First-principles data

crystal, case, functional, remark, Arrhenius E_a for molecular desorption at 250 °C [eV], log10(ν_des / s⁻¹) for desorption of the intact molecule at 250 °C, log10 of the molecular desorption rate constant in s⁻¹ at 150 °C, log10 of the molecular desorption rate constant in s⁻¹ at 250 °C, log10 of the molecular desorption rate constant in s⁻¹ at 350 °C
amorphous HfO2 with 6.7 OH/nm², "methoxo(methyl)bis(methylcyclopentadienyl)hafnium adsorbed on a full inhibitor layer of ethanol (bound by EtOH + OH* → C2H5O* + H2O; 5.9 per nm²), 1.19 nm² cell", transition-state theory on r2SCAN+rVV10, not checked against measurements; one patch of a glass that a learned potential made; with estimated vibrations, 0.73, 18.8, 10.1, 11.8, 12.9